First-principles data

amorphous InGaZnO4 of low density (4.75 g/cm³), Ga atom (bonded to 4 O; 2.46 Å from the defect) at interstitial H (charge +1; as a hydroxyl; nearest metals Zn at 2.4 Å, Ga at 2.5 Å, Zn at 2.7 Å, Zn at 3.3 Å and Zn at 3.3 Å) by LAK on r²SCAN geometries (remark: such values missed their lab check; a learned potential made the glass; includes a lasting rearrangement of the glass) -> quadrupole coupling C_Q of ⁷¹Ga 20.6 MHz